First-principles data

compound  space group  system  theory  remark  result  expt.
Li4HgSb2  R-3m, rhombohedral  -  PET-OMAD-S+D3(BJ) (machine-learned potential)  without LO-TO splitting  highest zone-center phonon frequency 355 cm-1  -
Ba2Mg3O5  Immm, orthorhombic  -  r2SCAN meta-GGA  -  volume 14 Å³/atom  -
luzonite-type In3GaAs4  P-43m, cubic  -  DFT (PBEsol)  -  lowest optical phonon at the zone centre (negative if imaginary) 48.73 cm⁻¹; mean lattice thermal conductivity at 300 K 15.20 W/(m K); mean lattice thermal conductivity at 300 K with a single isotope of each element 15.23 W/(m K)  Ga0.25In0.75As (alloy, F-43m): thermal conductivity = 0.08 W/(cm K) (polycrystal, 300 K)
CuAgAl2Se2Te2  P1, triclinic  -  DFT-LDA  -  theoretical band gap 1.0 eV  -
LaNi2Ge  R-3m  -  PBEsol+DMFT  -  theoretical band gap 0.0 eV  -
NiAlGe  F-43m, cubic  -  optPBE-vdW  -  formation energy -0.4 eV/atom  -
NaCaSeCl  R3m, rhombohedral  -  DFT (PBEsol)  -  lowest optical phonon at the zone centre (negative if imaginary) 101.2 cm⁻¹; mean electronic relative permittivity 3.902; mean lattice thermal conductivity at 300 K 1.511 W/(m K); lattice thermal conductivity across the c axis at 300 K 1.809 W/(m K); lattice thermal conductivity along the c axis at 300 K 0.916 W/(m K); mean lattice thermal conductivity at 300 K with a single isotope of each element 1.521 W/(m K)  -
Zr2N2Te  P63/mmc  -  SevenNet-0 (machine-learned potential)  -  lowest optical phonon at the zone centre (negative if imaginary) 56.48 cm⁻¹  -
CaSnSSe  Pmm2, orthorhombic  -  TASK  -  theoretical smallest direct gap 0.500 eV  -
Au2Ag8InSb  C2/m  at 10 GPa  HSE12  -  theoretical band gap 0.0 eV  -
YRh2Ga3  P6/mmm, hexagonal  -  DFT (PBEsol)  -  formation energy -0.8 eV/atom  -
CuAlGe2O6  R3, rhombohedral  under 8 GPa pressure  rigid-ion Morse (force field)  without LO-TO splitting  highest zone-center phonon frequency 948 cm-1  -